Calculated properties

| Crystal | Space group | Theory | Computed band gap [eV] | measured |
|---|---|---|---|---|
| Sc4Mn2CH | Fd-3m | r2SCAN meta-GGA | 0.00 | - |
| sodium lithium tin telluride Na4Li8Sn3Te12 | C2 | HSEsol | 1.20 | - |
| Y2Cr3S12 | P-1 | r2SCAN meta-GGA | 0.30 | - |
| iron vanadium fluoride FeVF7 | Imma | r²SCAN+U | 1.99 | - |
| Ca1 O6 P2 Ti1 | P21 | r²SCAN+U | 1.14 | - |
| gamma-P3N5 | - | HSE06 hybrid DFT | 4.13 | P3N5 (amorphous): optical gap 5.1 eV (film, approximate value) |
| aluminum fluoride AlF3 | I4132 | HSE06 hybrid DFT | 10.35 | AlF3 (R-3c): band gap 11.0 eV (approximate value) |
| Cu1 H9 In4 O12 | P1 | HSE06 hybrid DFT | 2.62 | - |
| Ba4 Co1 O4 S1 | P3m1 | r2SCAN meta-GGA | 1.19 | - |
| Fe3 O6 Sr2 Te1 | I-42m | HSE06 hybrid DFT | 2.39 | - |
| copper zinc sulfide Cu4ZnS3 | C2 | r²SCANh | 1.39 | - |
| strontium manganese hafnium nitride SrMn3HfN5 | Pmmn | r2SCAN meta-GGA | 0.00 | - |
| sodium zirconium oxide Na2ZrO3 | C2/c | HSE06 hybrid DFT | 6.25 | - |
| magnesium tin arsenide MgSn2As2 | I41/amd | r²SCAN+rVV10 | 0.00 | - |
| manganese iron iridium oxide MnFe2IrO6 | Ibca | HSE06 hybrid DFT | 1.77 | - |
| O5 Ru1 Sr1 | C2/m | r2SCAN meta-GGA | 0.67 | - |